At the PBEsol+SOC level, WTiN₂ (space group P6̄m2) (+1% (0001) biaxial strain) (remark: doubtful: the average over energy may be far from the value at the Fermi level itself, and can even change the other way) shows a density of states within about 0.2 eV of the Fermi level of 0.492 states/eV per atom.